Simulation summary

At the r2SCAN+U level, Ba2NiO6Rh in #186 shows a volumetric mass density of 6.56 g/cm^3.